DFT results

compound & case & method & remark & result \\
\hline
a perfect crystal of C11b MoSi2 & pulled normal to (103) at 0 K with the lateral lattice held and no shear, in its smallest cell, which allows no slip, tension positive & r2SCAN & - & σ_nn(ε = 18%) 40.5 GPa; σ_nn(ε = 18.75%) 40.3 GPa; σ_nn(ε = 19.5%) 39.9 GPa; σ_nn(ε = 21%) 38.9 GPa; σ_nn(ε = 24%) 36.3 GPa; σ_nn(ε = 27%) 33.4 GPa \\
Ti substituting for Cu at the Σ5 (210)[001] symmetric tilt grain boundary in fcc Cu & one Ti atom per 0.14 nm² of boundary, pulled along its normal at 0 K with the lateral lattice held, 30-site bicrystal 3.6 Å across at its narrowest with boundaries 12 Å apart, strain counted from the clean bicrystal's length, tension positive & RPBE & not fully relaxed & σ_nn(ε = 18%) 8.9 GPa \\
Σ3 [11̄0]-axis symmetric tilt grain boundary with (111) boundary plane in fcc Ag & extension normal to the interface at 0 K, in-plane cell vectors frozen, 12-site bicrystal, minimum width 2.9 Å, interfaces 14 Å apart, 450 eV kinetic energy cutoff, strain relative to the solute-free bicrystal length, tensile stress positive & PBEsol & - & σ_nn(ε = 0%) -0.6 GPa; σ_nn(ε = 3%) 4.2 GPa; σ_nn(ε = 6%) 8.1 GPa; σ_nn(ε = 9%) 11.0 GPa; σ_nn(ε = 12%) 13.3 GPa; σ_nn(ε = 15%) 14.8 GPa \\